Calculated properties

wurtzite AlN in P63mc, Ca on Al's site next to Ge on Al's site, charge -1, spin 1/2, about C1 symmetry, nucleus: N with 3 Al at 1.86 to 1.87 Å and 1 Ge at 1.97 Å, 1.97 Å from the atom with the most spin | r2SCAN on HSE06 geometries (remark: this charge is never the stable one) | ¹⁴N quadrupole coupling constant e²qQ/h: 1.27 MHz | spin density integrated over the atom's Voronoi cell: 0.157 electrons
β-silicon nitride in P6_3/m, Al_Si–Mg_Si center, charge 0, spin 1/2, about C1 symmetry, nucleus: N with 3 Si at 1.72 to 1.73 Å, 2.74 Å from the atom with the most spin | r2SCAN on HSE06 geometries | ¹⁴N quadrupole coupling constant e²qQ/h: -2.11 MHz | spin density integrated over the atom's Voronoi cell: 0.036 electrons